Simulation summary

GFN1-xTB (tight binding) predicts that monoclinic ZrGeSi4N8 (space group #6) ([001] axis strained uniaxially by +3%) has a theoretical band gap of 1.85 eV.

DFT-LDA gives Al4B4N4As3P (space group P-6m2) (+4.5% biaxial strain in the (0001) plane) a theoretical band gap of 0.00 eV.

GGA-PBEsol gives a two-dimensional (2D) nanosheet of cadmium fluoride (CdF2) an ionization potential of 8.76 eV.

r2SCAN meta-GGA predicts that monoclinic GeSi3C3Sn (space group #6) ([001] axis strained uniaxially by -0.75%) has a longest distance from Si to its first shell of neighbours of 2.012 Å and a mean transverse strain of 0.128 %.

AM05 predicts that orthorhombic BaFe2Te3 (space group #63) (remark: doubtful: it includes the strain energy of another functional's geometry) has an energy of formation of -0.45 eV per atom.

HSEsol gives a two-dimensional (2D) nanosheet of V2S3Se (+1% in-plane biaxial strain) a net moment of 0.33 μB per atom.

GGA-PBEsol predicts that orthorhombic RuCo2Si6 (space group #71) (at a pressure of 2.5 GPa) has a volume of 13.1 Å³ per atom.

GGA-PBEsol predicts that MgCdTe2 (space group R3m) has a mean electron mass of 0.11 electron masses.

PET-OMat-S (machine-learned potential) predicts that B2 RuAl (space group Pm-3m) has an energy of formation of -0.63 eV per atom. Experimentally, it has a formation enthalpy of -120 kJ/mol, or -0.64 eV/atom.

GGA-PBE gives cubic indium phosphide (space group #216) (+3% biaxial (001) strain at constant perpendicular cell length) a theoretical band gap of 0.28 eV. Experiment gives unstrained InP (zincblende, F-43m) a band gap of 1.34 eV (300 K, direct).

GGA-PBEsol predicts that ZrMoTe4 (space group P-6m2) has a theoretical band gap of 0.00 eV.

GGA-PBEsol predicts that orthorhombic CrTi2HfN4 (space group #47) has an energy of formation of -1.59 eV per atom.